First-principles data

Within HSE06, a neutral Ru interstitial in Y6RuSb2 in P-62m (27-atom cell) is found to have a density of states within about 0.4 eV of the Fermi level of 0.633 states/eV per atom. Within r2SCAN+rVV10, a MgNi5(100) slab in Cmmm (10.7 Å film) is found to have a work function of 4.48 eV.